r2SCAN+rVV10 gives the (0001) surface plane of Cs₃In₂Br₉ (space group P6₃/mmc, #194) (Cs termination above 3 Br) a surface energy of 0.15 J m-2.
r2SCAN+rVV10 with HSE06 band edges predicts that interstitial H in ZnInAsTe (space group R3m) (remark: further charges may be stable) has a charge-state transition level (+/-) referenced to the VBM of 0.93 eV and a charge-state transition level (+/-) under the CBM of 0.08 eV.
HSE06 predicts that interstitial Ga in wolframite-type GaTaO₄ (space group P2/c, #13) (remark: further charges may be stable) has a charge-state transition level (3+/+) referenced to the VBM of 4.50 eV and a charge-state transition level (3+/+) under the CBM of 0.69 eV.
r2SCAN with HSE06 band edges gives Cl at the O position in Y₆TeO₁₂ (space group R-3, #148) (Wyckoff site 18f, x = 0.04, y = 0.18, z = 0.89) an emission linewidth at 300 K for hole capture by the -1 charge state of 0.66 eV.
HSE06 gives Mg at the Al position next to an Al vacancy defect in sapphire (Al₂O₃) (remark: Mg_Al–v_Al(0) can rearrange into a lower defect; Mg_Al–v_Al can rearrange into a lower defect) a charge-state transition level (0/-) referenced to the VBM of 1.52 eV and a charge-state transition level (0/-) under the CBM of 6.58 eV.
r2SCAN predicts that a neutral Ba vacancy defect in alpha-BaHf(PO₄)₂ (under barium-rich conditions) has a formation energy before relaxation of 12.64 eV and a change in total magnetic moment of 2 μ_B.
PBE0 predicts that Ti on Hf's site next to a vacancy of Hf in HfO2 (space group Pca21) (remark: the host may rearrange around Ti_Hf–v_Hf(-1); Ti_Hf–v_Hf can rearrange into a lower defect; the host may rearrange around v_Hf(-1); v_Hf can rearrange into a lower defect) has an association energy ((Ti_Hf-Vac_Hf) (q = -1) from Ti_Hf (q = 0) + Vac_Hf (q = -1), positive means attraction) of 0.47 eV.
r2SCAN predicts that the (100) surface plane of CaAg₂GeS₄ (space group I-42m, #121) (2 S termination above CaAg₂Ge, from the bulk band edges) has a conduction band minimum below the vacuum level of 4.55 eV.
HSE06 gives the (110) surface of zinc-blende BeSe (space group F-43m) (ending in BeSe over BeSe, from the bulk band edges) a conduction band minimum below the vacuum level of 2.98 eV.
r2SCAN+rVV10 with HSE06 band edges gives Al at the Zn position in ordered ZnTe₀.₅Se₀.₅ (space group P3m1, #156) (Wyckoff 1b, x = 1/3, y = 2/3, z = 0.47, at the chemical potential limit most favourable to the defect) an E_form at the VBM (q = +1) of -0.69 eV and an E_form at the VBM (q = 0) of 0.79 eV.
r2SCAN with HSE06 band edges gives interstitial F in Ba₂Mg₃F₁₀ (space group C2/m, #12) (in the growth limit that most favours this defect) a defect formation enthalpy with the Fermi energy at midgap of -0.65 eV.
r2SCAN predicts that a dilute solid solution of germanium in Hf₅C₄N (space group Immm, #71) (remark: it replaces C) has a dissolution energy at saturation of 3.07 eV and a volume difference relative to the pure host of 13.2 Å³ per solute atom.
r2SCAN predicts that the (310) surface plane of GaTi₈N₄ (space group I4/m, #87) (Ti termination above Ti) has an outward displacement of the outermost Ti atoms relative to the slab centre of -0.07 Å.
r2SCAN+rVV10 gives PaH₂Cl₂ (space group R-3m, #166) an absolute value of the spin moment μ_S at the Pa site (SOC included) of 0.65 μ_B and a net spin moment with SOC of 0.98 μB per formula unit.
r2SCAN predicts that the (100) surface plane of Al₃O₃N (space group Pnma, #62) (half a plane of AlON termination above Al₂O₂, AlON and Al₂O₂, from the bulk band edges) has an E_vac − E_VBM of 7.35 eV.
r2SCAN gives the (110) surface plane of orthorhombic SrBi₂Ta₂O₉ (space group Cmc2₁, #36) (BiO termination above O) an offset of occupied surface levels above the VB edge of 0.72 eV and a mean tensile surface stress (τ_11 + τ_22)/2 of -0.7 N/m.
r2SCAN+rVV10 predicts that ordered MnSe₁.₅S₀.₅ (space group P-3m1, #164) has a calculated monolayer bandgap E_g of 0.10 eV and a calculated minimum spin-conserving direct band gap of the monolayer of 0.46 eV.
HSE06 predicts that interstitial Mo diffusion in zincblende GaAs (q=+2, unpaired electrons: 2) (remark: If the spin changes on the way, to 4 unpaired electrons, the barrier in r2SCAN could be as low as 1.17 eV; If the spin changes on the way, to 4 unpaired electrons, the barrier in HSE06 could be as low as 1.20 eV) has an activation energy for 3D migration of 1.53 eV.
HSE06 gives an O vacancy defect in gamma-BiB₃O₆ (Wyckoff position 4e at (0.19, 0.53, 0.32)) (remark: further charges may be stable) a charge-state transition level (2+/0) referenced to the VBM of 3.63 eV and a charge-state transition level (2+/0) under the CBM of 1.30 eV.
r2SCAN predicts that the (001) surface plane of CaNiGa₂ (space group Cmcm, #63) (Ga termination above CaNi) has an electron work function of 4.17 eV.
r2SCAN with HSE06 band edges predicts that interstitial O in NaY(PO4)F (space group C2/m) (remark: further charges may be stable) has a zero-phonon line energy E_ZPL for capture of an electron by the defect with charge 0 of 3.84 eV and a Franck-Condon shift d_FC for capture of an electron by a center of charge 0 of 4.18 eV.
HSE06 gives the (100) surface of Hf3Sn2S8 (space group C2/m) (ending in Sn over 4 S, from the bulk band edges) an E_vac − E_VBM of 5.21 eV.
r2SCAN gives the (110) surface plane of L12 Ni₃Pd (half a plane of Ni termination above NiPd) a sphere-integrated magnetic moment of the topmost nickel atoms of 0.96 μ_B and a sphere-integrated magnetic moment of the topmost palladium atoms of 0.28 μ_B.
r2SCAN+rVV10 gives the (100) surface plane of C₁₀H₁₈Cu₂N₄O₁₀ (space group P-1, #2) (H (out of CuH₂C) termination above H (out of HO₂), N (out of NH), H (out of NH), 2 O (out of HO₂), CuHC (out of CuH₂C) and H) an outward displacement of the outermost H atoms relative to the slab centre of -0.26 Å.